Formula, Space group, System, Functional, ΔEf [eV]
monoclinic LiTlZnSe2, #12, "neutral Tl-on-Zn antisite defect (Tl_Zn), 30-atom simulation cell, with respect to the elemental phases", DFT-r2SCAN, 1.62
monoclinic FeAg2ZnO4, #10, "neutral vacancy on the Ag sublattice (V_Ag) (site 1 of 2), 32-atom simulation cell, with respect to the elemental phases", DFT-r2SCAN, 1.18